Relaxed structures from a DFT study of these cases:
- interstitial O in CoSi2 (Fm-3m)
- a neutral Co vacancy in CoSi2 (Fm-3m)
- O trapped at a vacancy of Co in CoSi2 (Fm-3m)
- a neutral Si vacancy in CoSi2 (Fm-3m)
- O trapped at a vacancy of Si in CoSi2 (Fm-3m)
- O migration by the interstitial mechanism in CoSi2 (Fm-3m)

They can include metastable forms, forms that only their symmetry keeps from distorting, and reference structures, such as a clean host or a free molecule. Many lattices were held, and may come from another functional. Learned potentials proposed many of the starting structures, and made any amorphous part.

A supercell (64 Co, 1 O and 128 Si atoms), relaxed in r2SCAN:
193
Lattice="0 10.6274 10.6274 10.6274 0 10.6274 10.6274 10.6274 0" pbc="T T T"
Co 5.301 5.304 0.002
Si 1.508 1.143 1.329
Si 4.006 3.986 1.335
Si 6.643 6.642 1.327
Si 9.299 9.242 1.332
Co 2.687 5.346 2.705
Co 5.314 7.972 2.657
Co 7.949 10.609 2.68
Si 4.045 1.321 4.003
Si 4.047 3.998 4.001
Si 6.65 3.994 3.986
Si 6.647 6.643 3.983
Si 9.297 6.643 3.983
Si 4.013 6.671 4.016
Si 11.963 9.241 4.005
Si 6.627 9.288 4.005
Si 9.294 9.272 3.981
Si 9.212 11.923 4.033
Si 1.49 4.131 4.113
Si 12.113 11.816 4.112
Co 2.641 2.658 5.284
Co 5.333 5.323 5.331
Co 2.664 7.987 5.334
Co 7.976 7.971 5.319
Co 5.308 10.627 5.324
Co 10.628 10.659 5.265
Co 7.926 13.283 5.358
Si 6.647 1.334 6.643
Si 3.995 3.986 6.647
Si 6.644 3.98 6.639
Si 9.288 3.999 6.606
Si 1.321 6.647 6.643
Si 9.302 6.641 6.635
Si 11.95 6.64 6.643
Si 6.646 9.3 6.644
Si 9.313 9.307 6.639
Si 11.942 9.295 6.639
Si 9.291 11.959 6.644
Si 14.618 11.959 6.645
Si 9.296 14.61 6.645
Si 3.989 6.646 6.652
Si 6.646 6.657 6.65
Si 3.995 9.301 6.656
Si 14.616 9.297 6.652
Si 6.612 11.952 6.676
Si 11.958 11.957 6.671
Si 11.955 14.614 6.672
Co 5.317 2.657 7.976
Co 2.655 5.316 7.967
Co 7.968 5.321 7.959
Co 5.322 7.979 7.984
Co 10.627 7.963 7.982
Co 2.657 10.622 7.964
Co 7.977 10.629 7.971
Co 13.282 10.626 7.966
Co 5.279 13.284 8.009
Co 10.625 13.284 7.963
Co 7.974 15.94 7.968
Co 10.627 18.605 7.982
Si 9.299 1.33 9.205
Si 9.298 3.979 9.205
Si 11.952 3.987 9.221
Si 6.645 3.984 9.294
Si 3.984 6.647 9.302
Si 6.644 6.636 9.3
Si 9.307 6.634 9.303
Si 11.947 6.628 9.304
Si 14.607 6.641 9.302
Si 1.321 9.312 9.306
Si 3.978 9.3 9.299
Si 6.645 9.311 9.31
Si 9.3 9.303 9.297
Si 11.96 9.304 9.3
Si 14.607 9.293 9.297
Si 17.272 9.305 9.302
Si 3.953 11.962 9.322
Si 6.64 11.952 9.302
Si 9.301 11.96 9.301
Si 11.954 11.952 9.298
Si 14.609 11.957 9.296
Si 17.269 11.954 9.289
Si 6.644 14.616 9.305
Si 9.295 14.61 9.296
Si 11.959 14.617 9.301
Si 14.604 14.613 9.293
Si 9.303 17.265 9.299
Si 11.955 17.264 9.295
Co 10.63 0.087 10.636
Co 8.035 2.655 10.619
Co 13.163 2.656 10.65
Co 10.631 5.224 10.635
Co 5.313 5.309 10.623
Co 7.977 7.973 10.623
Co 13.274 7.966 10.627
Co 5.302 10.638 10.632
Co 10.629 10.631 10.625
Co 15.936 10.632 10.622
Co 7.971 13.284 10.626
Co 13.283 13.285 10.621
Co 10.629 15.937 10.625
Co 7.974 18.594 10.62
Co 13.275 18.603 10.626
Co 10.559 2.656 11.758
Si 9.028 4.253 11.8
Si 19.653 11.684 11.797
Si 17.25 9.28 11.949
Si 14.592 11.952 11.949
Si 9.294 17.25 11.948
Si 14.608 17.268 11.949
Si 12.136 4.169 11.957
Si 6.628 6.659 11.957
Si 9.299 6.696 11.958
Si 11.961 6.671 11.96
Si 14.625 6.659 11.958
Si 3.999 9.283 11.962
Si 6.639 9.299 11.952
Si 9.302 9.318 11.956
Si 11.954 9.31 11.951
Si 14.612 9.301 11.954
Si 4.005 11.957 11.958
Si 6.656 11.958 11.957
Si 9.295 11.953 11.951
Si 11.96 11.959 11.954
Si 17.212 11.961 11.958
Si 6.651 14.611 11.951
Si 9.3 14.615 11.955
Si 11.954 14.609 11.95
Si 14.598 14.616 11.953
Si 17.212 14.606 11.955
Si 11.959 17.258 11.954
Si 11.956 19.896 11.954
Co 10.63 7.974 13.279
Co 7.969 10.626 13.283
Co 13.284 10.627 13.282
Co 5.316 13.284 13.276
Co 10.627 13.284 13.276
Co 15.934 13.284 13.283
Co 7.97 15.942 13.281
Co 13.284 15.941 13.28
Co 18.58 15.957 13.311
Co 10.629 18.594 13.278
Co 15.941 18.596 13.285
Co 13.312 21.224 13.333
O 20.574 13.282 13.808
Si 9.301 6.668 14.615
Si 11.963 6.701 14.63
Si 6.649 9.298 14.615
Si 9.294 9.298 14.608
Si 11.966 9.306 14.616
Si 14.608 9.302 14.611
Si 6.646 11.948 14.608
Si 9.301 11.959 14.606
Si 11.953 11.954 14.603
Si 14.613 11.952 14.614
Si 17.247 11.957 14.624
Si 9.296 14.608 14.602
Si 11.959 14.613 14.607
Si 14.606 14.613 14.609
Si 17.25 14.609 14.629
Si 11.958 17.26 14.609
Si 14.612 17.266 14.613
Si 17.251 17.279 14.63
Si 14.637 19.898 14.638
Si 19.841 14.643 14.661
Co 10.631 5.282 15.895
Co 7.976 7.969 15.946
Co 10.627 10.622 15.927
Co 7.963 13.284 15.929
Co 13.29 13.282 15.929
Co 10.626 15.946 15.928
Co 15.932 15.939 15.948
Co 13.288 18.582 15.958
Co 15.955 21.248 15.956
Si 9.284 11.94 17.229
Si 11.968 11.945 17.238
Si 11.962 14.62 17.233
Si 9.306 9.299 17.265
Si 11.947 9.3 17.267
Si 14.604 11.957 17.27
Si 14.608 14.609 17.273
Si 17.235 14.616 17.301
Si 14.617 17.266 17.277
Si 17.275 17.268 17.271
Si 19.939 17.262 17.264
Si 17.268 19.911 17.271
Co 10.626 13.283 18.525
Co 7.966 10.617 18.583
Co 13.284 15.945 18.589
Co 15.944 18.59 18.606
Si 11.948 11.953 19.846
Si 14.577 14.605 19.947
Si 17.267 17.258 19.931
Si 19.929 19.933 19.925

A supercell (63 Co, 1 O and 128 Si atoms), relaxed in r2SCAN:
192
Lattice="0 10.6274 10.6274 10.6274 0 10.6274 10.6274 10.6274 0" pbc="T T T"
Co 2.628 2.627 0.001
Co 5.319 5.319 0.003
O 10.627 11.334 0.713
Si 3.984 3.987 1.324
Si 6.65 6.651 1.321
Si 1.376 1.441 1.442
Si 9.196 9.181 1.427
Co 2.628 0 2.628
Co 10.627 8.004 2.634
Co 8 10.627 2.628
Co 2.667 5.323 2.656
Co 7.971 5.315 2.657
Co 5.316 7.968 2.662
Co 0.002 2.754 2.754
Si 3.984 1.325 3.987
Si 1.372 4.034 4.034
Si 3.99 3.98 3.98
Si 6.645 3.984 3.985
Si 3.989 6.648 3.992
Si 6.646 6.642 3.986
Si 9.307 6.646 3.988
Si 6.644 9.309 3.988
Si 9.295 9.302 4.019
Si 11.961 9.306 4.02
Si 9.308 11.972 4.006
Si 11.948 11.968 4.005
Co 5.317 0.002 5.318
Co 2.667 2.656 5.323
Co 7.97 2.657 5.315
Co -0.001 5.329 5.329
Co 5.317 5.313 5.313
Co 10.628 5.313 5.315
Co 2.664 7.975 5.317
Co 7.971 7.973 5.318
Co 13.284 7.973 5.317
Co 5.309 10.63 5.319
Co 10.627 10.632 5.319
Co 7.959 13.282 5.321
Si 6.648 1.321 6.649
Si 3.989 3.992 6.648
Si 6.646 3.986 6.642
Si 9.307 3.986 6.647
Si 1.338 6.644 6.644
Si 3.992 6.643 6.643
Si 6.641 6.645 6.646
Si 9.297 6.641 6.643
Si 11.96 6.645 6.646
Si 3.985 9.306 6.649
Si 6.64 9.299 6.642
Si 14.614 9.302 6.646
Si 9.293 11.958 6.649
Si 14.613 11.952 6.647
Si 9.301 9.303 6.654
Si 11.955 9.299 6.65
Si 6.641 11.956 6.652
Si 11.962 11.962 6.653
Si 9.296 14.617 6.653
Si 11.958 14.614 6.651
Co 10.627 2.631 8.006
Co 5.315 2.662 7.968
Co 2.664 5.318 7.975
Co 7.971 5.317 7.974
Co 13.284 5.315 7.974
Co 5.316 7.975 7.975
Co 10.628 7.97 7.971
Co 15.937 7.972 7.973
Co 2.626 10.619 8.003
Co 7.97 10.628 7.975
Co 13.284 10.627 7.975
Co 10.627 13.285 7.974
Si 9.196 1.422 9.181
Si 6.644 3.987 9.31
Si 9.295 4.016 9.302
Si 11.96 4.019 9.306
Si 6.64 6.642 9.3
Si 11.955 6.649 9.299
Si 14.614 6.646 9.302
Si 3.984 6.65 9.307
Si 9.301 6.653 9.304
Si 1.295 9.276 9.275
Si 3.997 9.294 9.294
Si 6.647 9.303 9.304
Si 9.299 9.298 9.298
Si 11.956 9.302 9.302
Si 14.608 9.297 9.298
Si 17.254 9.296 9.296
Si 4.018 11.966 9.301
Si 6.645 11.958 9.297
Si 9.301 11.96 9.302
Si 11.954 11.956 9.297
Si 14.61 11.961 9.299
Si 17.236 11.961 9.295
Si 6.643 14.613 9.303
Si 9.293 14.612 9.296
Si 11.96 14.614 9.3
Si 14.611 14.61 9.299
Si 9.295 17.255 9.29
Si 11.955 17.256 9.287
Co 8 2.626 10.627
Co 10.627 5.317 10.632
Co 2.624 8.004 10.62
Co 7.97 7.974 10.628
Co 13.284 7.975 10.628
Co 5.31 10.627 10.627
Co 10.628 10.63 10.63
Co 15.943 10.628 10.629
Co 7.972 13.284 10.627
Co 13.283 13.284 10.627
Co 10.627 15.942 10.627
Co 15.936 15.946 10.63
Si 17.271 14.61 11.948
Si 14.604 17.275 11.946
Si 9.308 4.005 11.973
Si 11.949 4.004 11.969
Si 9.293 6.649 11.958
Si 14.613 6.647 11.952
Si 6.641 6.651 11.956
Si 11.962 6.653 11.962
Si 4.018 9.301 11.966
Si 6.644 9.296 11.958
Si 9.301 9.302 11.96
Si 11.954 9.297 11.956
Si 14.61 9.299 11.961
Si 17.236 9.296 11.962
Si 4.005 11.953 11.954
Si 6.65 11.959 11.959
Si 9.298 11.956 11.956
Si 11.956 11.96 11.96
Si 14.604 11.954 11.954
Si 17.25 11.955 11.956
Si 6.641 14.61 11.956
Si 9.299 14.607 11.958
Si 11.954 14.604 11.954
Si 14.614 14.613 11.959
Si 9.293 17.236 11.957
Si 11.96 17.237 11.962
Si 19.88 12.067 12.069
Si 12.057 19.809 12.054
Co 10.627 7.974 13.284
Co 7.972 10.627 13.284
Co 13.283 10.626 13.284
Co 5.314 13.28 13.28
Co 10.626 13.288 13.289
Co 15.941 13.279 13.279
Co 13.283 15.94 13.284
Co 18.586 15.948 13.282
Co 15.938 18.596 13.288
Si 9.296 6.653 14.616
Si 11.957 6.65 14.614
Si 6.643 9.302 14.612
Si 9.293 9.296 14.612
Si 11.96 9.3 14.614
Si 14.612 9.299 14.61
Si 17.27 11.948 14.611
Si 6.64 11.956 14.61
Si 9.298 11.958 14.607
Si 11.954 11.954 14.604
Si 14.614 11.958 14.613
Si 9.294 14.613 14.613
Si 11.959 14.615 14.615
Si 14.609 14.609 14.609
Si 17.263 14.61 14.61
Si 11.948 17.27 14.613
Si 14.608 17.272 14.616
Si 17.264 17.27 14.616
Si 14.61 19.934 14.613
Si 19.884 14.656 14.656
Co 10.627 10.627 15.942
Co 13.283 13.283 15.94
Co 15.936 15.937 15.937
Co 18.589 18.6 15.941
Si 9.292 11.957 17.237
Si 11.96 11.961 17.237
Si 9.294 9.29 17.254
Si 11.956 9.287 17.255
Si 14.605 11.946 17.275
Si 11.948 14.611 17.272
Si 14.608 14.616 17.272
Si 17.264 14.616 17.271
Si 14.612 17.267 17.268
Si 17.261 17.27 17.271
Si 19.912 17.269 17.268
Si 17.268 19.928 17.273
Co 10.625 7.96 18.587
Co 15.939 13.289 18.596
Co 18.589 15.942 18.601
Co 18.625 21.246 18.628
Si 12.058 12.051 19.81
Si 14.611 14.613 19.935
Si 17.27 17.274 19.929
Si 19.955 19.904 19.901
Co 18.629 18.632 21.247

A supercell (63 Co, 1 O and 128 Si atoms), relaxed in r2SCAN:
192
Lattice="0 10.6274 10.6274 10.6274 0 10.6274 10.6274 10.6274 0" pbc="T T T"
Si 3.993 4.004 1.337
Si 6.646 6.641 1.334
Si 9.36 9.321 1.264
Si 1.368 1.428 1.404
Co 8.034 10.627 2.592
Co 5.311 2.657 2.66
Co 2.666 5.331 2.667
Co 7.962 5.304 2.664
Co 5.323 7.979 2.656
Si 3.977 1.317 3.974
Si 1.329 3.99 3.982
Si 3.984 3.985 3.985
Si 6.64 3.982 3.99
Si 6.637 6.642 3.986
Si 9.295 6.64 3.98
Si 3.996 6.655 3.99
Si 6.669 9.32 3.96
Si 9.299 9.291 3.981
Si 11.955 9.292 3.995
Si 9.302 11.966 3.983
Si 11.954 11.966 3.996
Co 2.658 2.652 5.307
Co 7.966 2.655 5.317
Co 5.315 5.314 5.314
Co 10.626 5.323 5.307
Co 2.661 7.97 5.318
Co 7.972 7.979 5.303
Co 13.284 7.978 5.304
Co 5.323 10.628 5.303
Co 10.627 10.627 5.302
Co 15.939 10.628 5.315
Co 10.627 15.933 5.308
Si 3.993 3.974 6.638
Si 6.638 3.985 6.641
Si 9.293 4.004 6.636
Si 1.326 6.627 6.636
Si 3.982 6.634 6.643
Si 6.641 6.655 6.634
Si 9.297 6.651 6.637
Si 11.955 6.655 6.637
Si 3.989 9.313 6.64
Si 6.642 9.298 6.637
Si 9.299 9.307 6.637
Si 11.955 9.301 6.638
Si 14.616 9.298 6.642
Si 6.645 11.959 6.64
Si 9.295 11.951 6.633
Si 11.96 11.955 6.641
Si 14.612 11.958 6.638
Si 9.3 14.605 6.641
Si 11.953 14.6 6.634
Si 6.656 1.314 6.653
Co 5.322 2.65 7.97
Co 10.612 2.676 7.99
Co 7.96 5.331 7.963
Co 13.288 5.334 7.964
Co 5.311 7.97 7.967
Co 10.624 7.982 7.966
Co 2.656 10.628 7.97
Co 7.967 10.628 7.967
Co 13.288 10.628 7.965
Co 10.625 13.275 7.966
Co 13.29 15.921 7.965
Co 10.613 18.579 7.991
Si 1.415 9.018 9.212
Si 9.224 1.425 9.259
Si 6.649 3.989 9.303
Si 9.284 4.041 9.293
Si 11.95 4.097 9.309
Si 3.993 6.627 9.304
Si 6.638 6.646 9.301
Si 9.291 6.665 9.296
Si 11.956 6.673 9.294
Si 14.619 6.655 9.3
Si 4.014 9.269 9.301
Si 6.643 9.305 9.298
Si 9.293 9.303 9.295
Si 11.96 9.306 9.299
Si 14.613 9.3 9.294
Si 17.258 9.29 9.3
Si 11.955 11.949 9.294
Si 4.015 11.988 9.305
Si 6.639 11.953 9.293
Si 9.298 11.954 9.299
Si 14.615 11.954 9.299
Si 17.259 11.964 9.299
Si 6.641 14.61 9.302
Si 9.286 14.591 9.29
Si 11.96 14.583 9.298
Si 14.617 14.6 9.299
Si 9.286 17.215 9.296
Si 11.945 17.158 9.304
O 1.165 10.628 9.461
Co 7.99 2.664 10.638
Co 13.263 2.676 10.641
Co 15.946 5.323 10.627
Co 10.617 5.351 10.637
Co 7.963 7.982 10.629
Co 13.288 7.98 10.629
Co 5.302 10.628 10.629
Co 10.627 10.628 10.627
Co 15.951 10.628 10.627
Co 7.964 13.275 10.627
Co 13.288 13.274 10.63
Co 10.617 15.905 10.637
Co 15.947 15.933 10.628
Co 7.985 18.591 10.636
Co 13.263 18.58 10.642
Si 19.99 11.935 11.894
Si 9.295 4.017 11.966
Si 11.957 4.041 11.968
Si 6.64 6.649 11.957
Si 9.284 6.659 11.966
Si 11.964 6.665 11.968
Si 14.613 6.651 11.954
Si 4.002 9.29 11.957
Si 6.637 9.301 11.959
Si 9.299 9.305 11.96
Si 11.955 9.301 11.956
Si 14.621 9.305 11.959
Si 17.271 9.29 11.952
Si 14.617 11.949 11.955
Si 4 11.969 11.953
Si 6.642 11.957 11.962
Si 9.294 11.95 11.955
Si 11.959 11.953 11.96
Si 17.273 11.965 11.955
Si 6.636 14.606 11.952
Si 9.288 14.596 11.97
Si 11.958 14.591 11.963
Si 14.616 14.605 11.957
Si 17.273 14.616 11.958
Si 9.288 17.239 11.959
Si 11.96 17.215 11.97
Si 14.618 17.252 11.96
Si 11.995 19.831 12.03
Co 2.611 10.629 13.228
Co 10.617 2.664 13.269
Co 10.626 7.981 13.29
Co 7.967 10.628 13.287
Co 13.287 10.627 13.287
Co 10.625 13.274 13.29
Co 15.951 13.277 13.282
Co 13.291 15.925 13.294
Co 18.59 15.952 13.292
Co 10.615 18.592 13.263
Co 15.937 18.6 13.288
Si 9.302 6.65 14.618
Si 11.952 6.645 14.613
Si 6.643 9.3 14.617
Si 9.291 9.299 14.612
Si 11.961 9.302 14.615
Si 14.614 9.297 14.609
Si 17.294 11.935 14.585
Si 6.637 11.955 14.611
Si 9.295 11.955 14.617
Si 11.956 11.951 14.611
Si 14.617 11.957 14.611
Si 9.297 14.606 14.614
Si 11.953 14.61 14.616
Si 14.62 14.601 14.612
Si 17.268 14.613 14.616
Si 19.92 14.615 14.608
Si 11.951 17.267 14.605
Si 14.613 17.271 14.616
Si 17.264 17.274 14.614
Si 14.601 19.942 14.598
Co 13.287 13.285 15.943
Co 18.598 13.276 15.93
Co 15.94 15.942 15.939
Co 18.594 18.599 15.943
Co 10.625 10.627 15.951
Si 11.949 9.267 17.238
Si 11.953 11.987 17.24
Si 9.301 9.287 17.254
Si 14.614 11.943 17.265
Si 9.297 11.966 17.252
Si 11.95 14.629 17.261
Si 14.611 14.621 17.272
Si 17.264 14.601 17.258
Si 14.615 17.281 17.261
Si 17.269 17.271 17.27
Si 19.917 17.251 17.261
Si 17.28 19.939 17.276
Co 8.027 10.627 18.643
Co 15.936 13.286 18.593
Co 18.586 15.924 18.588
Co 15.947 18.604 18.595
Si 12.042 12.237 19.839
Si 14.617 14.628 19.927
Si 17.271 17.265 19.924
Si 19.85 19.828 19.886

A supercell (63 Co, 1 O and 128 Si atoms), relaxed in r2SCAN:
192
Lattice="0 10.6274 10.6274 10.6274 0 10.6274 10.6274 10.6274 0" pbc="T T T"
Si 3.96 3.952 1.287
Si 6.677 6.669 1.284
Si 1.302 1.345 1.408
Si 9.282 9.324 1.407
Co 2.666 5.296 2.631
Co 5.333 7.962 2.631
Co 10.627 7.995 2.637
Co 13.263 10.629 2.641
Co 10.616 13.285 2.67
Si 3.987 1.328 3.981
Si 1.336 3.984 3.98
Si 3.991 3.981 3.974
Si 6.64 3.991 3.965
Si 3.997 6.633 3.957
Si 6.646 6.636 3.973
Si 9.304 6.644 3.978
Si 6.647 9.298 3.978
Si 9.291 9.296 4.009
Si 11.963 9.296 4.024
Si 9.291 11.969 4.009
Si 11.958 11.963 4.01
Co 5.311 0 5.31
Co 2.664 2.659 5.311
Co 0.003 5.302 5.298
Co 5.316 5.315 5.304
Co 10.626 5.315 5.309
Co 2.673 7.955 5.287
Co 7.972 7.966 5.309
Co 13.285 7.968 5.32
Co 5.325 10.625 5.298
Co 10.626 10.629 5.318
Si 6.64 1.329 6.633
Si 3.99 3.988 6.634
Si 6.641 3.984 6.632
Si 9.3 3.989 6.634
Si 1.354 6.614 6.606
Si 3.99 6.637 6.638
Si 6.644 6.643 6.634
Si 9.295 6.64 6.64
Si 11.959 6.636 6.645
Si 4.015 9.275 6.605
Si 6.645 9.294 6.637
Si 9.3 9.299 6.647
Si 14.619 9.297 6.646
Si 6.641 11.956 6.647
Si 9.295 11.957 6.644
Si 11.963 11.961 6.646
Si 14.611 11.957 6.639
Si 9.301 14.615 6.646
Si 11.958 14.607 6.638
Si 11.955 9.296 6.652
Co 0.009 7.919 7.921
Co 2.706 10.615 7.924
Co 8 0.018 7.99
Co 10.608 2.624 7.992
Co 5.312 2.665 7.965
Co 2.665 5.31 7.97
Co 7.963 5.317 7.965
Co 13.278 5.306 7.98
Co 5.319 7.964 7.972
Co 10.627 7.966 7.969
Co 15.946 7.974 7.979
Co 7.971 10.627 7.971
Co 13.288 10.629 7.968
Co 10.629 13.283 7.971
Si 1.475 9.149 9.107
Si 9.118 1.507 9.163
Si 6.643 3.987 9.31
Si 9.288 4.033 9.29
Si 11.947 3.99 9.291
Si 3.984 6.646 9.306
Si 6.643 6.641 9.3
Si 9.299 6.649 9.299
Si 11.954 6.641 9.299
Si 14.613 6.644 9.294
Si 4.019 9.3 9.291
Si 6.652 9.297 9.298
Si 9.3 9.297 9.294
Si 11.959 9.3 9.296
Si 14.61 9.297 9.296
Si 17.264 9.31 9.288
Si 3.996 11.939 9.279
Si 6.642 11.955 9.294
Si 9.302 11.957 9.297
Si 11.954 11.951 9.293
Si 14.609 11.96 9.297
Si 17.22 11.963 9.29
Si 6.648 14.61 9.3
Si 9.295 14.609 9.293
Si 11.961 14.606 9.296
Si 14.611 14.608 9.298
Si 11.951 17.233 9.288
Si 9.318 17.259 9.278
Co 5.313 5.314 10.627
Co 10.627 5.305 10.627
Co 7.974 7.971 10.628
Co 13.283 7.97 10.626
Co 5.311 10.625 10.625
Co 10.629 10.626 10.625
Co 15.949 10.627 10.627
Co 7.974 13.281 10.626
Co 13.284 13.28 10.626
Co 18.618 13.264 10.648
Co 10.629 15.943 10.624
Co 13.25 18.631 10.631
Si 14.613 6.638 11.943
Si 6.639 14.611 11.946
Si 9.305 17.262 11.949
Si 14.608 17.271 11.948
Si 9.295 4.001 11.974
Si 11.951 3.981 11.953
Si 6.643 6.647 11.957
Si 9.296 6.638 11.953
Si 11.961 6.64 11.953
Si 4.015 9.295 11.963
Si 6.644 9.293 11.954
Si 9.301 9.301 11.958
Si 11.956 9.294 11.951
Si 14.616 9.297 11.951
Si 17.272 9.301 11.952
Si 3.992 11.947 11.95
Si 19.943 11.944 11.983
Si 6.648 11.957 11.952
Si 9.298 11.951 11.952
Si 11.957 11.957 11.958
Si 14.611 11.954 11.951
Si 17.255 11.964 11.972
Si 9.302 14.61 11.951
Si 11.956 14.605 11.952
Si 14.61 14.615 11.955
Si 17.264 14.614 11.956
Si 11.963 17.241 11.961
Si 12.044 19.841 12.078
Co 10.629 7.967 13.276
Co 7.968 10.627 13.281
Co 13.287 10.625 13.277
Co 18.6 10.642 13.292
Co 5.306 13.284 13.261
Co 10.626 13.286 13.281
Co 15.933 13.29 13.283
Co 13.286 15.938 13.287
Co 18.591 15.945 13.284
Co 7.971 15.951 13.26
Co 15.941 18.593 13.288
Si 9.3 6.644 14.609
Si 11.961 6.627 14.589
Si 6.644 9.302 14.612
Si 9.295 9.292 14.6
Si 11.964 9.293 14.597
Si 14.625 9.29 14.589
Si 6.633 11.958 14.599
Si 9.299 11.958 14.599
Si 11.955 11.952 14.599
Si 14.612 11.957 14.61
Si 17.265 11.966 14.613
Si 9.291 14.617 14.599
Si 11.954 14.614 14.611
Si 14.611 14.613 14.616
Si 17.264 14.619 14.616
Si 19.913 14.615 14.615
Si 11.95 17.269 14.611
Si 14.612 17.27 14.618
Si 17.264 17.265 14.616
Si 14.611 19.928 14.612
Co 7.968 7.973 15.938
Co 10.63 10.623 15.932
Co 7.965 13.289 15.925
Co 13.277 13.285 15.939
Co 18.59 13.29 15.949
Co 15.937 15.941 15.95
Si 11.967 9.282 17.216
Si 9.292 11.956 17.212
Si 14.634 11.967 17.243
Si 19.91 17.244 17.242
Si 9.309 9.293 17.254
Si 11.963 11.947 17.256
Si 11.94 14.603 17.272
Si 14.604 14.614 17.276
Si 17.265 14.613 17.272
Si 14.609 17.268 17.28
Si 17.27 17.279 17.276
Si 17.275 19.935 17.27
Co 15.938 13.29 18.603
Co 18.591 15.94 18.602
Si 11.907 11.878 19.831
Si 20 19.971 19.828
Si 14.579 14.577 19.944
Si 17.301 17.299 19.941
O 10.938 10.311 20.316
Co 13.178 13.163 21.229
Co 15.941 15.94 21.242
Co 18.717 18.705 21.229
